At the r2SCAN ΔSCF level, Ca on Al's site next to a vacancy of N in wurtzite AlN (space group P63mc) (charge -2, atom: Al with 3 N at 1.92 to 1.98 Å, 1.9 Å from the defect) (remark: such values missed their lab check, which had only other elements) shows a ΔE_B(Al 2p) relative to the perfect crystal of -1.72 eV, an initial-state Al 2p binding-energy shift with respect to the pristine crystal of -1.12 eV and a final-state contribution to the Al 2p core-level shift relative to the perfect crystal of -0.60 eV.

According to DFT (r2SCAN), an In atom (bonded to 5 O; to 6 O without the defect; 3.12 Å from the defect) at an O vacancy (charge 0; the missing O was bonded to 3 Ga; nearest metals Ga at 1.5 Å, Ga at 1.6 Å, Ga at 2.6 Å, In at 3.1 Å and Ga at 3.4 Å) in indium gallium oxide (amorphous, 1 In per 2 Ga) (remark: not checked against measurements; a learned potential made the glass; with the core hole its sign may differ) has an initial-state chemical shift of the In 1s binding energy from its mean in the defect-free film of -0.06 eV and a ΔE_B(In 1s, initial state) with respect to the same site in the defect-free cell of 0.16 eV.

At the transition-state theory on rev-vdW-DF2//r2SCAN+rVV10 level, the reaction Si2H6(g) → SiH3* + SiH3* (dissociative adsorption) at two atoms of one trimer (bare As and bare As) on bare GaAs(111)B surface in its (2×2) phase (cell cross-section 1.66 nm² parallel to the surface) (remark: r2SCAN+rVV10 missed its lab check on barriers) shows a log10 r (r in s⁻¹ per free site), from the gas phase at 1 Torr and 400 °C of -8.8, a log10 r (r in s⁻¹ per free site), from the gas phase at 1 Torr and 550 °C of -6.7, a log10 r (r in s⁻¹ per free site), from the gas phase at 1 Torr and 700 °C of -5.2, a common logarithm of the rate constant in s⁻¹ for the adsorbed reactant to cross the barrier at 400 °C of -0.7, a common logarithm of the rate constant in s⁻¹ for the adsorbed reactant to cross the barrier at 550 °C of 1.7 and a common logarithm of the rate constant in s⁻¹ for the adsorbed reactant to cross the barrier at 700 °C of 3.4.

According to r2SCAN+rVV10//rev-vdW-DF2, the reaction Zr(MeCp)2* → Zr(MeCp)* + (MeCp)* on Al-terminated D023-ZrAl3(110) (remark: the same calculation in rev-vdW-DF2 missed its lab check) has a forward barrier E_a,fwd, referenced to the adsorbed reactant of 0.82 eV.

At the LDA on r2SCAN+rVV10 geometries level, a free-standing (112) film of 8 cation layers cut from tetragonal (P42/nmc) HfO2 (indexed on a 3.6 × 3.6 × 5.2 Å cell, with 2 × (O replaced by 2 F) on each face per 36 Å² cell) (remark: not checked against measurements; the bare film is only metastable; it may have no barrier to the lower form; only metastable) shows an oxygen-to-fluorine substitution energy of the bare film per O replaced by 2 F (reactant HF, byproduct H2O, negative if favorable) of -2.728 eV.

According to LAK on r2SCAN geometries, an O atom (bonded to 1 In and 2 Ga; 3.70 Å from the defect) at two interstitial H from a split H2 (charge 0; as one H on metal and a hydroxyl; the metals nearest to either H are In at 1.8 Å, Ga at 2.3 Å, In at 2.7 Å, In at 2.7 Å and In at 2.8 Å) in amorphous In-Ga oxide (In:Ga = 1:1) (remark: such values missed their lab check; a learned potential made the glass; the sign means little, as η is near 1) has a C_Q(¹⁷O) of 4.19 MHz.

At the binary-encounter-Bethe (BEB) theory on G0W0 levels//ωB97X-D3(BJ) level, gaseous WF5(SMe) (name: pentafluoro(methanethiolato)tungsten) (remark: not checked against measurements) shows a total ionization cross section at an incident electron energy of 100 eV of 16.1 Å², a total ionization cross section at an incident electron energy of 200 eV of 14.0 Å², a total ionization cross section at an incident electron energy of 500 eV of 8.91 Å² and a total ionization cross section at an incident electron energy of 1000 eV of 5.59 Å².

At the r2SCAN with semicore states level, an O atom (bonded to 4 In at 2.11 to 2.27 Å) (the higher in coupling of 2 such) in amorphous In-Ga-Zn oxide (In:Ga:Zn = 10:1:1) (defect-free, quenched sample 5) (remark: such values missed their lab check; a learned potential made the glass; the sign means little, as η is near 1) shows a C_Q(¹⁷O) of 3.06 MHz.

At the hybrid DFT (HSE06) level, the Sb_Si-Va_Si associate in Si-I (charge-state-specific ground-state geometry) (remark: the spin is unsure) shows a ΔE^f (q = 0, hydrostatic, ΔV/V_0 = -1.5%) of -91 meV, a ΔE^f (q = 0, hydrostatic, ΔV/V_0 = +1.5%) of 67 meV, a formation energy relative to the unstrained crystal at -2% biaxial strain in the (001) plane, most stable orientation, defect charge 0 of -503 meV, a formation energy relative to the unstrained crystal at +2% biaxial strain in the (001) plane, most stable orientation, defect charge 0 of -61 meV, a formation energy at -1% strain under [110] uniaxial stress relative to the unstrained crystal, charge state 0, energetically most favourable orientation of -195 meV and a formation energy at +1% strain under [110] uniaxial stress relative to the unstrained crystal, charge state 0, energetically most favourable orientation of -18 meV.

According to r2SCAN+rVV10, the band of the O-H stretch of weakly hydrogen-bonded OH bonded to Si (the higher in wavenumber of 2 such; 2 modes per cell) at the reacting site before the step Hf-O-H* + ZrCl4 → Hf-O-ZrCl3* + HCl (earlier: HfCl4 binds at O-H and loses Cl as HCl, then H2O replaces the grafted group's Cl with OH, releasing HCl (three times)) on α-cristobalite SiO2(101) with a single-silanol density of 4.9 nm⁻² (cell covering 1.6 square nanometres) (remark: such values missed their lab check in r2SCAN+rVV10; rough for a hydrogen-bonded group) has a Morse estimate of the anharmonic vibrational wave number of 3571 cm^-1.

At the r2SCAN+rVV10 level, the reaction In-O + H2 → In-H + H-O of one molecule with one In-O bond in amorphous In2O3 (at one 2.05 Å bond picked for a low product, with the attacked In bonded to 5 O, and the leaving O to 3 In at angles of 100° and 141° to the bond) (remark: not checked against measurements; a learned potential made the glass; the search is unsure in glasses with a metal) shows a ΔE(free molecule + empty glass → pre-reaction complex) of 0.74 eV.

At the r2SCAN+rVV10 level, a free-standing (010) film of 6 cation layers cut from antipolar orthorhombic (Pbca) Hf0.5Zr0.5O2 (indexed on a 10.0 × 5.2 × 5.1 Å cell, Hf and Zr in alternate planes, with 2 × (O replaced by 2 F) on each face per 51 Å² cell) (remark: the same calculation in HSE06 missed its lab check; the k-mesh can miss a band edge) shows a bulk-based ionization potential (IP) of the surface with higher E_vac of 8.41 eV and a bulk-based ionization potential (IP) of the surface with lower E_vac of 8.24 eV.

According to PBEsol on r2SCAN geometries, a single interstitial Pt atom in a-Ta36Si14N50 (geometry-optimized from the largest cavities, site average) (remark: not checked against measurements; a learned potential made the glass; the glass settled further at some sites; an estimate, as the glass settled further at some sites) has a solution energy referenced to bulk Pt of 0.22 eV.

At the harmonic transition-state theory on RPBE//rev-vdW-DF2 level, dissociation of adsorbed cyclo[CH(SiI)CHCHCHCH] into adsorbed cyclo[CH(Si)CHCHCHCH] and adsorbed I on the Mo/Si-terminated tetragonal MoSi2(110) slab (remark: no saddle, as the path falls straight to the products) shows a log10(k_f/s⁻¹) at 200 °C of 13.0, a log10(k_f/s⁻¹) at 300 °C of 13.1, a log10(k_f/s⁻¹) at 400 °C of 13.1 and a log10(k_rev/s⁻¹) at 300 °C, per site at unit coverages of 10.1.

According to RPBE//rev-vdW-DF2, HCO adsorbed on Mo(321) precovered with 1.2 PhEt per nm² (1.67 nm² cell, PhEt: ethylbenzene) (remark: the same calculation in rev-vdW-DF2 missed its lab check on clean surfaces; the clean surface's cell may differ in width) has a ΔΔE_ads vs. clean surface (positive = weaker binding) of 0.00 eV.

According to hybrid DFT (HSE06), a Mo_i center in tetragonal ordered Ga0.5Al0.5Sb (space group P-4m2) (atomically ordered alloy) has a nearest-neighbour distance d_NN of Mo (neighbour: Ga), charge +2 of 2.70 angstrom, a nearest-neighbour distance d_NN of Mo (neighbour: Ga), charge +1 of 2.67 angstrom and a nearest-neighbour distance d_NN of Mo (neighbour: Ga), charge 0 of 2.62 angstrom.